DFT results

When orthorhombic K2BC3F (Pmm2, No. 25) is calculated with hybrid DFT (HSE06), the total magnetic moment per atom is 0.00 Bohr magnetons per atom.
When orthorhombic Be2GeSiN4 (Pmn2_1, No. 31) is calculated with evGW0, the calculated E_gap is 6.71 eV.